{"compound": "LiMoO3", "space_group": "R3c", "system": "wavelength: 633, thickness: 10", "method": "PBEsol, for the best-conducting or the mean polarisation", "energy of the lowest plasmon for the best-conducting or the mean polarisation [eV]": 2.13}
{"compound": "cubic Ge2 Pd1", "space_group": "Pa-3, No. 205", "method": "r2SCAN, for the best-conducting or the mean polarisation", "energy of the lowest plasmon for the best-conducting or the mean polarisation [eV]": 17.69}
{"compound": "tetragonal Ni1 Sb2 Y1", "space_group": "P4/nmm, No. 129", "method": "r2SCAN+rVV10, for the best-conducting or the mean polarisation", "energy of the lowest plasmon for the best-conducting or the mean polarisation [eV]": 16.38}
{"compound": "rhombohedral As1 Na8 Pd3", "space_group": "R3m, No. 160", "method": "r2SCAN, for the best-conducting or the mean polarisation", "energy of the lowest plasmon for the best-conducting or the mean polarisation [eV]": 6.90}
{"compound": "cubic antiperovskite Sr3PbN", "system": "wavelength: 633, thickness: 10", "method": "PBE, for the best-conducting or the mean polarisation", "energy of the lowest plasmon for the best-conducting or the mean polarisation [eV]": 1.56}
{"compound": "tetragonal Ca1 Cu2 Si2", "space_group": "I4/mmm, No. 139", "method": "r2SCAN, for the best-conducting or the mean polarisation", "energy of the lowest plasmon for the best-conducting or the mean polarisation [eV]": 15.10}
{"compound": "ZrCu2Cd", "space_group": "Fm-3m", "method": "r2SCAN, for the best-conducting or the mean polarisation", "energy of the lowest plasmon for the best-conducting or the mean polarisation [eV]": 12.66}
{"compound": "orthorhombic Cs1 Nb1 Ta1 Te4", "space_group": "Pmm2, No. 25", "method": "r2SCAN, for the best-conducting or the mean polarisation", "energy of the lowest plasmon for the best-conducting or the mean polarisation [eV]": 12.50}
{"compound": "rhombohedral Bi1 Hg1 Li6", "space_group": "R-3m, No. 166", "method": "r2SCAN+rVV10, for the best-conducting or the mean polarisation", "remark": "above a zero of ε1 at 1.92 eV that is too damped to count", "energy of the lowest plasmon for the best-conducting or the mean polarisation [eV]": 10.73}
{"compound": "hexagonal B1 Ir1", "space_group": "P-6m2, No. 187", "method": "r2SCAN, for the best-conducting or the mean polarisation", "energy of the lowest plasmon for the best-conducting or the mean polarisation [eV]": 13.04}
{"compound": "tetragonal Ca1 In5 Mg4", "space_group": "P4/m, No. 83", "method": "r2SCAN, for the best-conducting or the mean polarisation", "energy of the lowest plasmon for the best-conducting or the mean polarisation [eV]": 11.57}
{"compound": "tetragonal Bi3 Sb3 Sr2", "space_group": "P4mm, No. 99", "method": "r2SCAN+rVV10, for the best-conducting or the mean polarisation", "energy of the lowest plasmon for the best-conducting or the mean polarisation [eV]": 14.32}
{"compound": "hexagonal Al2 Y1", "space_group": "P63/mmc, No. 194", "system": "wavelength: 633, thickness: 10", "method": "PBEsol, for the best-conducting or the mean polarisation", "energy of the lowest plasmon for the best-conducting or the mean polarisation [eV]": 14.02}
{"compound": "tetragonal Al3 Ga2 Pd1", "space_group": "I4cm, No. 108", "method": "r2SCAN, for the best-conducting or the mean polarisation", "energy of the lowest plasmon for the best-conducting or the mean polarisation [eV]": 15.83}
{"compound": "TiBF", "space_group": "P-3m1", "method": "r2SCAN+rVV10, for the best-conducting or the mean polarisation", "energy of the lowest plasmon for the best-conducting or the mean polarisation [eV]": 5.50}
{"compound": "YMg2S3", "space_group": "C2/m", "method": "r2SCAN, for the best-conducting or the mean polarisation", "energy of the lowest plasmon for the best-conducting or the mean polarisation [eV]": 18.10}
{"compound": "shandite-type Pd3Pb2S2", "method": "r2SCAN+rVV10, for the best-conducting or the mean polarisation", "remark": "above a zero of ε1 at 0.38 eV that is too damped to count", "energy of the lowest plasmon for the best-conducting or the mean polarisation [eV]": 15.03}
{"compound": "orthorhombic In4 Ni1 Sr1", "space_group": "Cmcm, No. 63", "method": "r2SCAN+rVV10, for the best-conducting or the mean polarisation", "energy of the lowest plasmon for the best-conducting or the mean polarisation [eV]": 11.67}
{"compound": "Ba2BiSb2", "space_group": "Immm", "system": "wavelength: 1550, thickness: 10", "method": "PBEsol, for the best-conducting or the mean polarisation", "remark": "above a zero of ε1 at 0.99 eV that is too damped to count", "energy of the lowest plasmon for the best-conducting or the mean polarisation [eV]": 10.11}
{"compound": "Ba3Nb16O23", "space_group": "Cmmm", "method": "r2SCAN, for the best-conducting or the mean polarisation", "remark": "above a zero of ε1 at 0.61 eV that is too damped to count", "energy of the lowest plasmon for the best-conducting or the mean polarisation [eV]": 13.22}
{"compound": "tetragonal Be1 Ca1 Ge1", "space_group": "P4/nmm, No. 129", "method": "r2SCAN+rVV10, for the best-conducting or the mean polarisation", "energy of the lowest plasmon for the best-conducting or the mean polarisation [eV]": 14.63}
{"compound": "LuIrP", "space_group": "Pnma", "method": "r2SCAN, for the best-conducting or the mean polarisation", "remark": "above a zero of ε1 at 1.18 eV that is too damped to count", "energy of the lowest plasmon for the best-conducting or the mean polarisation [eV]": 19.81}
{"compound": "tetragonal Pd1 V2", "space_group": "P4/nmm, No. 129", "system": "wavelength: 633, thickness: 10", "method": "PBEsol, for the best-conducting or the mean polarisation", "energy of the lowest plasmon for the best-conducting or the mean polarisation [eV]": 10.75}
{"compound": "CaScCo4Si4", "space_group": "P4/mmm", "method": "r2SCAN, for the best-conducting or the mean polarisation", "energy of the lowest plasmon for the best-conducting or the mean polarisation [eV]": 2.09}